Crystal; Case; Method; Remark; Result
the reaction AlH(dmap)* → AlH* + dmap* on Al-terminated θ-CuAl2(001); dmap: 1-dimethylamino-2-propoxide; RPBE//rev-vdW-DF2; this method puts whole depositions too far uphill; reaction energy with each species adsorbed separately 0.31 eV
dissociation of adsorbed CH₃CH into adsorbed CH₂CH and H on Pt(111); -; rev-vdW-DF2; not checked against measurements; reaction energy with each species adsorbed separately -0.23 eV
C₂H₄* → 2 CH₂* on Ru(101̄5); -; rev-vdW-DF2; not checked against measurements; reaction energy with each species adsorbed separately 0.13 eV
the reaction Ir(C2H4)(acac)* → Ir(acac)* + C2H4* on Ir(111); acac: acetylacetonate; r²SCAN+rVV10//rev-vdW-DF2; this method puts whole depositions too far uphill; reaction energy with each species adsorbed separately 0.20 eV
methylated amorphous SiO₂ with 2.8 × 10¹⁴ Si-CH₃/cm² and 1.4 × 10¹⁴ OH/cm² (SiOCH model); "reaction [C4H7O2]* + Ru(tmm)(CO)3 → [C4H7O2]Ru(tmm)(CO)2* + CO (Ru(tmm)(CO)3 = tricarbonyl(trimethylenemethane)ruthenium) at a full inhibitor layer of butanoic acid (bound by nPrCOOH + OH* → C4H7O2* + H2O; 0.7 per nm²), 1.45 nm² cell"; r²SCAN+rVV10; "not checked against measurements; one patch of a glass that a learned potential made; the slab may have a lower form"; "energy of the adsorbed products relative to the separated reactants 0.94 eV; overall energy change of reaction from isolated reactants to isolated products 1.12 eV"
the reaction Ta(NH3)Cl2* → Ta(NH3)Cl* + Cl* on N-terminated ε-TaN(10-11); -; rev-vdW-DF2; this method puts whole depositions too far uphill; reaction energy with each species adsorbed separately -0.34 eV
surface reaction CH₂N(C)CH₂(a) → CH₂NC(a) + CH₂(a) over Ni-terminated Ni₂Si(100) (δ phase, axes b < a < c); -; rev-vdW-DF2; not checked against measurements; reaction energy with each species adsorbed separately -0.22 eV
splitting of CH₂NH₂* into co-products CH₂* and NH₂* on the (321) face of molybdenum; -; rev-vdW-DF2; not checked against measurements; reaction energy with each species adsorbed separately -1.13 eV
amorphous Al2O3 with 7.2 OH per nm²; reaction OH* + Hhfac → hfac* + H2O (Hhfac = hexafluoroacetylacetone (enol)), 1.11 nm² cell; rev-vdW-DF2//r²SCAN+rVV10; "not checked against measurements; one patch of a glass that a learned potential made; the slab has a lower form"; "energy of the adsorbed products relative to the separated reactants -1.14 eV; overall energy change of reaction from isolated reactants to isolated products 0.16 eV; product desorption energy 1.30 eV"
clean GaP(001)-(2×4) with surface heterodimers; "reaction In(CH3)3(g) → In(CH3)2* + CH3* (dissociative adsorption; In(CH3)2 goes to the P atom and CH3 to the Ga atom) at the two atoms of one dimer (bare Ga and bare P), 2.36 nm² cell"; RPBE//r²SCAN+rVV10; not checked against measurements; E(product) − E(separated reactants) -0.87 eV
reaction H2* → 2 H* on Si-terminated C49-TiSi2(021) (axes a < c < b); -; RPBE//rev-vdW-DF2; not checked against measurements; reaction energy with each species adsorbed separately -0.57 eV
Br-covered Au(111) (0.9 Br atoms per nm² on the terrace); etch step *AuBr + *Br → AuBr2(g) (the Au is an adatom, and takes Br from the terrace), 1.16 nm² cell; rev-vdW-DF2//r²SCAN+rVV10; not checked against measurements; reaction energy with the products still adsorbed -0.36 eV